DFT results

ZnH2Cl2 in P4_2/mmc by r2SCAN+rVV10 shifted to the HSE06 gap → ordinary index no at 589 nm (E ⊥ c) 1.69, real part of the refractive index for E ∥ c at 589 nm 1.67
Sc6CP2S3 in C2/m by r2SCAN → resistivity–mean free path product along the worst axis 23.2 ×10⁻¹⁶ Ω m²
IrCoCrW in Pmmm by r2SCAN → number of 5d electrons per iridium atom in filled states 7.9, DOS-weighted average of E − EF over occupied Ir 5d states -3.73 eV
PdHgLiF6 in P4_2nm by r2SCAN → avg. Bader charge (Li) 0.93 e, avg. Bader charge (Hg) 1.37 e, avg. Bader charge (Pd) 1.62 e, avg. Bader charge (F) -0.65 e
Rh7Ba3Si2 in R-3m by r2SCAN → avg. Bader charge (Ba) 1.15 e, avg. Bader charge (Rh) -0.77 e, avg. Bader charge (Si) 0.96 e
C20H20N2O8Zn in P-1 by r2SCAN+rVV10 → E_above_hull 190 meV/atom, crystal binding energy relative to isolated atoms 4.98 eV per atom, mass density 1.80 g/cm³
GaCuHf2 in Amm2 by r2SCAN → avg. Bader vol. (Hf) 16.3 Å^3, avg. Bader vol. (Cu) 18.2 Å^3, avg. Bader vol. (Ga) 20.0 Å^3
Zr3PtC in Cmcm by r2SCAN → interband ε2 at 3 eV 9.0, interband ε2 at 5 eV 11
GaHo4SbS9 in Aea2, Sb-121 Moessbauer spectrometry by r2SCAN → Sb isomer shift δ (vs. InSb) -4.59 mm/s, Sb quadrupole coupling constant 11.16 mm/s, Vzz(Sb) -25.4 ×10²¹ V/m², (Vxx − Vyy)/Vzz at the Sb site 0.65
CsCrAs2O8 in C2/m by HSE06 → theoretical lowest direct bandgap 1.33 eV
Pa2TlNa3Se6 in C2/m by r2SCAN+rVV10 → E_above_hull 60 meV/atom, crystal binding energy relative to isolated atoms 4.37 eV per atom, mass density 6.09 g/cm³, SOC-corrected formation energy -1.382 eV per atom
RuKTeO6 in P312 by r2SCAN → magnetization M 0.00 Bohr magnetons per atom
Hf3MnFe8 in R3m by r2SCAN → N(EF) 0.37 per eV per atom
AgCuPtMg3Y3 in P-6 by r2SCAN → Vzz(Cu) 0.66 ×10²¹ V/m², (Vxx − Vyy)/Vzz at the Cu site 0.00, unsigned quadrupole coupling constant (QCC) of Cu 3.52 MHz, highest nuclear quadrupole resonance frequency of copper 1.76 MHz, Vzz(Ag) 5.74 ×10²¹ V/m², (Vxx − Vyy)/Vzz at the Ag site 0.00
Dy2(SO3)2(SO4)·2H2O in C2/c by r2SCAN → shear modulus G 33.6 GPa, elastic modulus 85.9 GPa, Poisson's coefficient ν 0.28, mass density 4.19 g/cm³, K 62.2 GPa, A^U 1.6
BiAgCaSr in F-43m by r2SCAN+rVV10 → E_f -0.69 eV per atom
ScHfNiCu in F-43m by r2SCAN → atomic volume 16.2 Å³/atom
ZrAu2Ge in P4/mmm by r2SCAN → N(EF) 0.30 per eV per atom
BiTlGeS3 in P2_1/m by r2SCAN+rVV10 → E_above_hull 75 meV/atom, crystal binding energy relative to isolated atoms 3.40 eV per atom, mass density 6.20 g/cm³, SOC-corrected formation energy -0.291 eV per atom
VKOF3 in Pnma by r2SCAN+U → me* along b 5.2 m_0
InSnF5 in Immm by r2SCAN → elastic tensor component C11 171 GPa, elastic tensor component C12 50.2 GPa, elastic tensor component C13 17.7 GPa, elastic tensor component C22 85.9 GPa, elastic tensor component C23 14.6 GPa, elastic tensor component C33 220 GPa
GaPdNiLa in R3m by r2SCAN → La 5d PDOS at EF (states/eV/La atom) 0.67, La 4f PDOS at EF (states/eV/La atom) 0.10, Ni 3d PDOS at EF (states/eV/Ni atom) 0.49, Pd 4d PDOS at EF (states/eV/Pd atom) 0.18, Ga 4s PDOS at EF (states/eV/Ga atom) 0.033, Ga 4p PDOS at EF (states/eV/Ga atom) 0.69
ZnPd7Sb2Te2 in I4/mmm by r2SCAN → avg. Bader charge (Pd) -0.25 e, avg. Bader charge (Zn) 0.54 e, avg. Bader charge (Sb) 0.55 e, avg. Bader charge (Te) 0.07 e
HgOsO4 in C2/c by r2SCAN+rVV10 → bandwidth of hyperbolic dispersion 1.31 eV, mean ε2 over 800–2500 nm (interband only, no Drude term) 11
AlBa2Ge in Amm2 by r2SCAN → plasma frequency 1.65 eV, Fermi-surface rms average of vF 3.45 ×10⁵ m/s, ρ0λ product 66.5 ×10⁻¹⁶ Ω m², lowest free-carrier plasma energy 0.66 eV, ωp,max 2.08 eV, resistivity scaling figure of merit ρλ for the best axis 46.1 ×10⁻¹⁶ Ω m²
ZnMo4GeC2 in P-6m2 by r2SCAN → resistivity–mean free path product along the worst axis 65.7 ×10⁻¹⁶ Ω m²
TiZnSn in Amm2 by r2SCAN → shortest Ti–Zn distance 2.73 Å, shortest Zn–Sn distance 2.74 Å, shortest Ti–Sn distance 2.80 Å
MoScBa2O6 in P4_2/mnm by r2SCAN+U → unsigned quadrupole coupling constant (QCC) of Sc 16.9 MHz, highest nuclear quadrupole resonance frequency of scandium 3.56 MHz, Vzz(Mo) 6.59 ×10²¹ V/m², (Vxx − Vyy)/Vzz at the Mo site 0.03, unsigned quadrupole coupling constant (QCC) of Mo 3.51 MHz, highest nuclear quadrupole resonance frequency of molybdenum 1.05 MHz
C26H24N6O8 in P-1 by r2SCAN + spin-orbit coupling → energy separation of the spin-split valence bands 0.00 meV, linear spin-splitting coefficient for holes 0.00 eV Å, conduction-electron spin splitting 0.00 meV, coefficient α of the linear-in-k spin splitting in the conduction band 0.00 eV Å
V2HgO6 in Pbca by r2SCAN shifted to the HSE06 gap → refractive index along the a axis at 589 nm 2.57, RI at 589 nm (along b) 2.72, real part of the refractive index for E ∥ c at 589 nm 2.41
VNiTe in P-3m1 by r2SCAN+rVV10 → Vzz(Ni) -1.96 ×10²¹ V/m², (Vxx − Vyy)/Vzz at the Ni site 0.00, unsigned quadrupole coupling constant (QCC) of Ni 7.66 MHz, highest nuclear quadrupole resonance frequency of nickel 3.83 MHz, Vzz(V) 6.49 ×10²¹ V/m², (Vxx − Vyy)/Vzz at the V site 0.00
Mg6Ca5Sr in Cmmm by r2SCAN → plasma frequency 4.91 eV, Fermi-surface rms average of vF 6.14 ×10⁵ m/s, ρ0λ product 13.5 ×10⁻¹⁶ Ω m², lowest free-carrier plasma energy 4.60 eV, ωp,max 5.20 eV, resistivity scaling figure of merit ρλ for the best axis 12.2 ×10⁻¹⁶ Ω m²